1. Na$_2$RbCsSeS (space group Imm2): BLYP (remark: doubtful: it includes the strain energy of another functional's geometry) ΔH$_{mix}$ relative to CsRbNa$_2$S$_2$ (P4mm) and CsRbNa$_2$Se$_2$ (P4mm) 2.617 meV atom⁻¹